DFT results

| Compound | System | Theory | Remark | Result |
|---|---|---|---|---|
| CHOH* → COH* + H* on the Sc/Si-terminated ScSi(010) surface (lattice constants c < a < b) | - | optB88-vdW//rev-vdW-DF2 | the same calculation in rev-vdW-DF2 missed its lab check | activation barrier from the adsorbed reactant 0.96 eV |
| reaction MoH2Cp2* → MoHCp2* + H* on Mo(111) | - | RPBE//rev-vdW-DF2 | it probably has a faster way to split | activation barrier from the adsorbed reactant 0.13 eV; energy of the transition state relative to the gas-phase reactant -1.28 eV |
| reaction Sc(Cp)* → Sc(cyclo[CCHCHCHCH])* + H* on Al/Sc-terminated Al3Sc(111) precovered with 13.8 Al per nm² | 1.16 nm² of surface per periodic cell | rev-vdW-DF2 | this method missed its lab check on clean surfaces' barriers | activation barrier from the adsorbed reactant 1.63 eV; energy of the transition state less that on the clean surface, both relative to the gas 0.76 eV |
| reaction RuO(dmbd)* → Ru(dmbd)* + O* on Ru(0001) | dmbd: 2,3-dimethylbutadiene | RPBE//rev-vdW-DF2 | - | activation barrier from the adsorbed reactant 0.02 eV |
| reaction NbH(Cp)* → Nb(Cp)* + H* on Si-terminated NbSi2(10-12) | - | r²SCAN+rVV10//rev-vdW-DF2 | the same calculation in rev-vdW-DF2 missed its lab check | activation barrier from the adsorbed reactant 0.59 eV |
| Mo(NH2)(HF)* dissociation to Mo(NH2)* + HF* on β-Mo2N(001) (Mo/N termination) | - | RPBE//rev-vdW-DF2 | only an estimate, as no saddle converged; the top lies below the separated reactants or products | activation barrier from the adsorbed reactant 0.26 eV |
| reaction cyclo[CCHCHCHCHCHCHCH]* → CHCHCHCHCCHCHCH* on Al-terminated θ-CuAl2(001) | - | r²SCAN+rVV10//rev-vdW-DF2 | the same calculation in rev-vdW-DF2 missed its lab check; the surface itself rearranges | activation barrier from the adsorbed reactant 1.24 eV |
| dissociation step Si(CH3)3(N(CH3)2)(ad) → Si(CH3)3(ad) + N(CH3)2(ad) on the W(110) slab | - | RPBE//rev-vdW-DF2 | only an estimate, as no saddle converged; the reactant is unbound in this method, so this means little | activation barrier from the adsorbed reactant 1.04 eV |
| decomposition of chemisorbed or physisorbed CO2 to surface-bound CO and O on Ni/Si-terminated NiSi(111) | - | optB88-vdW//rev-vdW-DF2 | the same calculation in rev-vdW-DF2 missed its lab check | activation barrier from the adsorbed reactant 0.53 eV; energy of the transition state relative to the gas-phase reactant -0.41 eV |
| CH3* dissociation into CH2* and H* on the Si-terminated C49-TiSi2(021) surface (a < c < b) | - | optB88-vdW//rev-vdW-DF2 | the same calculation in rev-vdW-DF2 missed its lab check | activation barrier from the adsorbed reactant 0.94 eV |
| the reaction SiH2I2* → SiHI2* + H* on Si-terminated tetragonal MoSi2(112) precovered with 12.1 O per nm² | 1.24 nm² cell | optB88-vdW//rev-vdW-DF2 | the same calculation in rev-vdW-DF2 missed its lab check on clean surfaces' barriers; the surface itself rearranges; the layer has a lower arrangement that the search missed; may include a further rebuilding of the surface | activation barrier from the adsorbed reactant 1.07 eV; reverse activation barrier from the separately adsorbed products 1.36 eV |
| breakdown of Co(C2H5)Cl already adsorbed on Al/Co-terminated CoAl(110) into CoCl* and C2H5* | - | r²SCAN+rVV10//rev-vdW-DF2 | the same calculation in rev-vdW-DF2 missed its lab check; the energy of spin polarization is rev-vdW-DF2's; the program warned about an electronic state; may be too high, as its change with spin is borrowed; the slab's lower magnetic state isn't used | activation barrier from the adsorbed reactant 0.24 eV |
| the reaction SiF2* → SiF* + F* on Si-terminated PtSi(011) (axes b < a < c) | - | r²SCAN+rVV10//rev-vdW-DF2 | the same calculation in rev-vdW-DF2 missed its lab check | activation barrier from the adsorbed reactant 0.71 eV; energy of the transition state relative to the gas-phase reactant -1.59 eV |
| reaction CO* → C* + O* on Si-terminated Mo3Si(110) | - | optB88-vdW//rev-vdW-DF2 | the same calculation in rev-vdW-DF2 missed its lab check; a much lower path may exist | activation barrier from the adsorbed reactant 2.04 eV; energy of the transition state relative to the gas-phase reactant 0.38 eV |
| CH2C(C)CH2_ads → CH2C(C)CH_ads + H_ads on aluminum-terminated RuAl(100) | - | RPBE//rev-vdW-DF2 | - | activation barrier from the adsorbed reactant 1.98 eV |
| cyclo[CH2CH2CH2CH2CHCH]* -> cyclo[CH2CH2CH2CHCHCH]* + H* on Si-terminated Mo5Si3(110) | - | r²SCAN+rVV10//rev-vdW-DF2 | the same calculation in rev-vdW-DF2 missed its lab check | activation barrier from the adsorbed reactant 0.82 eV; energy of the transition state relative to the gas-phase reactant -0.78 eV |
| the reaction cyclo[CH2CH2CHCHCH]* → CpH* + H* on Hf/N-terminated HfN(100) | - | optB88-vdW//rev-vdW-DF2 | the same calculation in rev-vdW-DF2 missed its lab check; the program warned about an electronic state | activation barrier from the adsorbed reactant 1.12 eV |
| splitting of surface-bound BN into adsorbed boron and nitrogen atoms on Al-terminated Al3Ta(110) | - | r²SCAN+rVV10//rev-vdW-DF2 | the same calculation in rev-vdW-DF2 missed its lab check | activation barrier from the adsorbed reactant 2.10 eV |
| the reaction Ti(N(CH3)2)2N* → Ti(N(CH3)2)2* + N* on N/Ti-terminated TiN(100) | - | rev-vdW-DF2 | this method missed its lab check; the program warned about an electronic state | activation barrier from the adsorbed reactant 3.08 eV |
| the reaction CNH* → CN* + H* on Si-terminated NiSi2(111) | - | optB88-vdW//rev-vdW-DF2 | the same calculation in rev-vdW-DF2 missed its lab check | activation barrier from the adsorbed reactant 0.61 eV |
| dissociation step *CH2CCCHCHCHCO → *CH2CCCHCHCH + *CO on the (211) facet of Rh | - | RPBE//rev-vdW-DF2 | - | activation barrier from the adsorbed reactant 0.61 eV |
| reaction RhH(PF3)4* → RhH(PF3)3* + PF3* on Si-terminated MnP-type RhSi(011) (axes b < a < c) | - | optB88-vdW//rev-vdW-DF2 | the same calculation in rev-vdW-DF2 missed its lab check | activation barrier from the adsorbed reactant 0.48 eV; energy of the transition state relative to the gas-phase reactant -0.38 eV |
| splitting of CCHCHCHC* into CHCHC* and CHC* on Al-terminated γ-TiAl(110) | - | r²SCAN+rVV10//rev-vdW-DF2 | the same calculation in rev-vdW-DF2 missed its lab check; a much lower path may exist; the slab's lower magnetic state isn't used | activation barrier from the adsorbed reactant 1.50 eV |
| the reaction Ta(N(CH3)2)N* → Ta(N(CH3)2)* + N* on N-terminated ε-TaN(10-11) | - | optB88-vdW//rev-vdW-DF2 | the same calculation in rev-vdW-DF2 missed its lab check; the saddle has no imaginary mode on a rigid slab | activation barrier from the adsorbed reactant 1.34 eV |
| dissociation step *CCHCHCCHO → *CCHCHC + *HCO on the (111) facet of Ir | - | optB88-vdW//rev-vdW-DF2 | the same calculation in rev-vdW-DF2 missed its lab check | activation barrier from the adsorbed reactant 0.73 eV |
| decomposition of chemisorbed or physisorbed AlH(CH3)Cl to surface-bound AlH(CH3) and Cl on Al/Ni-terminated NiAl(110) | - | rev-vdW-DF2 | this method missed its lab check | activation barrier from the adsorbed reactant 0.56 eV; energy of the transition state relative to the gas-phase reactant -1.38 eV |
| the reaction Si2H6* → 2 SiH3* on Ni-terminated δ-Ni2Si(100) (axes b < a < c) | - | r²SCAN+rVV10//rev-vdW-DF2 | the same calculation in rev-vdW-DF2 missed its lab check; an earlier saddle may be higher; it probably has a faster way to split | activation barrier from the adsorbed reactant 0.95 eV; energy of the transition state relative to the gas-phase reactant -2.49 eV |
| Ni–CO bond cleavage in adsorbed Ni(CO), giving Ni* + CO*, on Ni(111) | - | RPBE//rev-vdW-DF2 | the saddle has no imaginary mode on a rigid slab | activation barrier from the adsorbed reactant 0.01 eV |
| dissociation of adsorbed cyclo[CH2CH2CH2CHCH] into cyclo[CH2CH2CHCHCH]* and H* on Cu(111) | - | rev-vdW-DF2 | this method missed its lab check | activation barrier from the adsorbed reactant 1.18 eV; energy of the transition state relative to the gas-phase reactant 0.59 eV |